{"compound": "Mn1 Ni4 Pr1", "space_group": "F-43m", "method": "DFT (r2SCAN)", "D_calc [g/cm3]": 8.32, "energy above the convex hull of competing phases [meV per atom]": 53, "Fermi-level density of states [per eV per atom]": 0.81}
{"compound": "Ag1 O2 Rb1", "space_group": "Cmcm", "method": "DFT (r2SCAN)", "D_calc [g/cm3]": 4.41, "energy above the convex hull of competing phases [meV per atom]": -38, "E_coh [eV per atom]": 3.08}